Simulation summary

1. uncovered (111) face of rhodium, surface Rh atom (bonded to 9 Rh, and to N and Zr of the adsorbate; 0.2 Å above the adsorbate-free surface's top heavy atom; one of 3 alike) beside intact adsorbed Zr(NMe2)4, surface coverage 1.01 nm⁻²: RPBE ΔSCF on r²SCAN+rVV10 geometries (remark: its lab check passed, but had no case like this) Rh 3d5/2 XPS peak position on a Fermi-referenced binding-energy scale calibrated with one measured line 307.15 eV, E$_B$(Rh 3d5/2) − E$_B$(substrate Rh 3d5/2) -0.07 eV